Calculations on the reaction Mo((CH3)3CN)2(N(CH3)2)2(NH)* → Mo((CH3)3CN)2(HN(CH3)2)(N(CH3)2)N* on Mo/N-terminated β-Mo2N(001) with r2SCAN+rVV10//rev-vdW-DF2 (remark: this method puts whole depositions too far uphill) yield a reaction energy (each species adsorbed separately) of 0.08 eV.
With optB88-vdW//rev-vdW-DF2, we obtain for the Ti(NH2)(HI)I* fragmentation step giving Ti(NH2)I* + HI* on a TiN(100) slab with an N/Ti mixed termination (remark: this method puts whole depositions too far uphill) a reaction energy (each species adsorbed separately) of 0.21 eV.
Calculations on the reaction Si-H + H2 → Si-H + H2 of one molecule with one Si-H bond in hydrogenated amorphous silicon carbonitride (SiCN:H) with 39% H (modelled as Si36N22C28H54) (at one 1.48 Å bond picked for a low transition state, with the attacked Si bonded to 1 H and 3 C, and the leaving H to 1 Si) with r2SCAN on r2SCAN+rVV10 geometries (remark: the same calculation in r2SCAN+rVV10 missed its lab check on reaction energies; the glass is a bond-switching model; an exchange, so it measures only a rearrangement of the glass) yield a reaction energy (from the free gas and the empty glass, with the by-product removed to the gas, negative if favourable) of 0.00 eV.
With r2SCAN+rVV10//rev-vdW-DF2, we obtain for the reaction Ru(cymene)(chd)* + O* → Ru(cyclo[CH2CHCHCHCHCH])(cymene)* + OH* on Ru(10-15) (chd: 1,3-cyclohexadiene, cymene: p-cymene) (remark: this method puts whole depositions too far uphill) a reaction energy (each species adsorbed separately) of -0.21 eV.
Calculations on the elementary reaction HCN* → CH* + N* on Si-terminated MoSi2(112) (tetragonal phase) at a preadsorbed Si coverage of 16.9 nm⁻² (1.24 nm² cell) with r2SCAN+rVV10//rev-vdW-DF2 (remark: not checked against measurements; the surface itself rearranges; the layer rearranges into a lower form than its reference; the layer has a lower arrangement that the search missed) yield a reaction energy (each species adsorbed separately) of -0.45 eV.
With rev-vdW-DF2//r2SCAN+rVV10, we obtain for the reaction O-H* + Ru(PhEt)(Et-chd) → O-Ru(PhEt)(Et-chd·H)* (Ru(PhEt)(Et-chd) = (1-ethyl-1,4-cyclohexadiene)(ethylbenzene)ruthenium) on amorphous SiO2 with 4.1 OH/nm² (1.45 nm² cell) (remark: not checked against measurements; one patch of a glass that a learned potential made; the slab has a lower form) a reaction energy (from the separated reactants to the adsorbed products) of -1.29 eV.
Calculations on the surface reaction SiF2(ads) → SiF(ads) + F(ads) on C49-TiSi2(021) with Si termination (lattice parameters a < c < b) with rev-vdW-DF2 (remark: not checked against measurements) yield a reaction energy (each species adsorbed separately) of -0.11 eV.
With rev-vdW-DF2, we obtain for NH3(ads) → NH2(ads) + H(ads) on CoSi2(110) with mixed Co/Si termination (remark: not checked against measurements) a reaction energy (each species adsorbed separately) of -0.27 eV.
With rev-vdW-DF2, we obtain for the reaction CuCl* → Cu* + Cl* on Al-terminated θ-CuAl2(001) precovered with 3.4 CH3CH(CH2)CH3 per nm² (1.46 nm² cell) (remark: this method puts whole depositions too far uphill; the surface itself rearranges) a reaction energy (each species adsorbed separately) of -0.64 eV.
Calculations on the reaction (EtCp)* → cyclo[C(CHCH3)CHCHCHCH]* + H* on Al/Co-terminated CoAl(110) with r2SCAN+rVV10//rev-vdW-DF2 (remark: not checked against measurements; the slab's lower magnetic state isn't used) yield a reaction energy (each species adsorbed separately) of -0.66 eV.
Calculations on the reaction Al(CH3CH(CH2)CH3)3* + IrF6* → Al(CH3CH(CH2)CH3)3F* + IrF5* on Al/Ir-terminated IrAl(110) with RPBE//rev-vdW-DF2 (remark: this method puts whole depositions too far uphill; the surface itself rearranges; a bond is so stretched that an adsorbate may be little more than its pieces) yield a reaction energy (each species adsorbed separately) of -3.16 eV.
Calculations on the reaction O-H* + Ru(EtCp)2 → O-Ru(EtCp)* + EtCpH (Ru(EtCp)2 = bis(ethylcyclopentadienyl)ruthenium) at a full inhibitor layer of ethanol (bound by EtOH + OH* → C2H5O* + H2O; 5.9 per nm²), less one molecule per cell, on amorphous HfO2 with 6.7 OH per nm² (1.19 nm² cell) with HSE06-D3(BJ)//r2SCAN+rVV10 (remark: not checked against measurements; one patch of a glass that a learned potential made) yield a reaction energy (from the separated reactants to the adsorbed products) of 1.98 eV and a reaction energy (from the separated reactants to the separated products) of 2.58 eV.